trigonal Ga₂InPAs₂ in P3m1 by DFT (LDA) -> volume 23 Å³ per atom
CsCl-type FeV by SCAN (remark: doubtful) -> density of states within about 0.2 eV of the Fermi level 0.819 states/eV per atom, mean Fermi velocity 4.004 10⁵ m/s, spin polarisation near the Fermi level 8.99 %, largest spin moment on one atom 2.410 μB [observed: ordered moment 0.91 μB (for Fe, ordered alloy, average Fe moment)]